Simulation summary

## In-Ga-O in the amorphous phase (In:Ga at. ratio 2:1), O atom (bonded to 3 In; 2.78 Å from the defect) at an O vacancy holding two H (charge +2; as one H on metal and a hydroxyl; the missing O was bonded to 2 In and 1 Ga; nearest metals Ga at 1.9 Å, In at 2.2 Å, In at 2.2 Å, In at 3.4 Å and In at 3.7 Å)
DFT (r2SCAN) results
remark: not checked against measurements; a learned potential made the glass; without the cell's charged background, about 0.2 eV higher per unit of positive charge; with the core hole its sign may differ
initial-state O 1s core-level shift (CLS) from the mean O binding energy in the defect-free film: -0.02 eV
ΔE_B(O 1s, initial state) with respect to the same site in the defect-free cell: 0.22 eV

## amorphous oxide with a metal composition of In:Ga:Zn = 3:2:1, O atom (bonded to 3 Ga; 3.52 Å from the defect) at an O vacancy holding two H (charge +2; as one H on metal and a hydroxyl; the missing O was bonded to 1 In, 1 Ga and 1 Zn; nearest metals Zn at 1.9 Å, Ga at 1.9 Å, In at 2.3 Å, Ga at 3.3 Å and In at 3.7 Å)
DFT (r2SCAN) results
remark: not checked against measurements; a learned potential made the glass; without the cell's charged background, about 0.2 eV higher per unit of positive charge; with the core hole its sign may differ
initial-state O 1s core-level shift (CLS) from the mean O binding energy in the defect-free film: 0.72 eV
ΔE_B(O 1s, initial state) with respect to the same site in the defect-free cell: 0.04 eV

## amorphous oxide with a metal composition of In:Ga:Zn = 2:3:1, O atom (bonded to 2 In and 2 Zn; 3.28 Å from the defect) at an O vacancy with one H 2.9 Å away (charge -1; as H on metal; the missing O was bonded to 1 In and 2 Ga; the metals nearest to the vacant site are Ga at 1.4 Å, Ga at 1.6 Å, In at 2.2 Å, Ga at 2.8 Å and Ga at 3.5 Å)
DFT (r2SCAN) results
remark: not checked against measurements; a learned potential made the glass; metals trap two of the electrons, and in HSE06 such forms are almost never as stable as charge +1; without the cell's charged background, about 0.2 eV higher per unit of positive charge; with the core hole its sign may differ
initial-state O 1s core-level shift (CLS) from the mean O binding energy in the defect-free film: -0.56 eV
ΔE_B(O 1s, initial state) with respect to the same site in the defect-free cell: -0.06 eV

## amorphous oxide with a metal composition of In:Ga:Zn = 2:1:2, O atom (bonded to 1 In, 1 Ga and 2 Zn; 2.72 Å from the defect) at an O vacancy holding one H (charge -1; as H on metal; the missing O was bonded to 2 In and 1 Ga; nearest metals Ga at 1.6 Å, In at 1.6 Å, In at 2.8 Å, Ga at 3.2 Å and Zn at 3.5 Å)
DFT (r2SCAN) results
remark: not checked against measurements; a learned potential made the glass; it may ionize in a larger cell; metals trap two of the electrons, and in HSE06 such forms are almost never as stable as charge +1; without the cell's charged background, about 0.2 eV higher per unit of positive charge; with the core hole its sign may differ
initial-state O 1s core-level shift (CLS) from the mean O binding energy in the defect-free film: 0.19 eV
ΔE_B(O 1s, initial state) with respect to the same site in the defect-free cell: -0.30 eV

## Ga-Zn-O in the amorphous phase (Ga:Zn at. ratio 1:2), O atom (neighbours Zn at 1.93 Å (which has 4 O), Zn at 1.98 Å (4 O), Zn at 2.05 Å (5 O), Zn at 2.15 Å (4 O); 2.5 Å from the defect) at interstitial H (charge -1; as H on metal; nearest metals Zn at 1.6 Å, Zn at 1.7 Å, Zn at 2.0 Å, Zn at 2.7 Å and Zn at 3.4 Å)
DFT (r2SCAN) results
remark: not checked against measurements; a learned potential made the glass; usually not the lowest form at this charge; without the cell's charged background, about 0.2 eV higher per unit of positive charge; with the core hole its sign may differ
initial-state O 1s core-level shift (CLS) from the mean O binding energy in the defect-free film: -0.89 eV
ΔE_B(O 1s, initial state) with respect to the same site in the defect-free cell: -0.76 eV

## amorphous InGaZnO4 of low density (5.53 g/cm³), O atom (bonded to 2 Ga and 1 Zn; 2.40 Å from the defect) at an O vacancy with one H 2.7 Å away (charge -1; as H on metal; the missing O was bonded to 1 Ga and 2 Zn; the metals nearest to the vacant site are Ga at 1.4 Å, Zn at 1.8 Å, Ga at 2.9 Å, Zn at 3.4 Å and Ga at 3.7 Å)
DFT (r2SCAN) results
remark: not checked against measurements; a learned potential made the glass; metals trap two of the electrons, and in HSE06 such forms are almost never as stable as charge +1; without the cell's charged background, about 0.2 eV higher per unit of positive charge; with the core hole its sign may differ
initial-state O 1s core-level shift (CLS) from the mean O binding energy in the defect-free film: -0.46 eV
ΔE_B(O 1s, initial state) with respect to the same site in the defect-free cell: -0.45 eV

## In-Zn-O in the amorphous phase (In:Zn at. ratio 5:1), O atom (bonded to 3 In; to 4 In without the defect; 2.79 Å from the defect) at an O vacancy holding one H (charge +1; as H on metal; the missing O was bonded to 4 In; nearest metals In at 2.0 Å, In at 2.3 Å, In at 2.5 Å, In at 2.9 Å and Zn at 3.4 Å)
DFT (r2SCAN) results
remark: not checked against measurements; a learned potential made the glass; without the cell's charged background, about 0.2 eV higher per unit of positive charge; with the core hole its sign may differ
initial-state O 1s core-level shift (CLS) from the mean O binding energy in the defect-free film: 0.18 eV
ΔE_B(O 1s, initial state) with respect to the same site in the defect-free cell: -0.17 eV

## amorphous oxide with a metal composition of In:Ga:Zn = 1:4:1, O atom (bonded to 3 Ga; 2.85 Å from the defect) at interstitial H (charge -1; as H on metal; nearest metals Ga at 1.6 Å, Ga at 2.1 Å, In at 3.1 Å, Ga at 3.3 Å and Ga at 3.4 Å)
DFT (r2SCAN) results
remark: not checked against measurements; a learned potential made the glass; usually not the lowest form at this charge; includes a lasting rearrangement of the glass; without the cell's charged background, about 0.2 eV higher per unit of positive charge; with the core hole its sign may differ
initial-state O 1s core-level shift (CLS) from the mean O binding energy in the defect-free film: 0.00 eV
ΔE_B(O 1s, initial state) with respect to the same site in the defect-free cell: 0.01 eV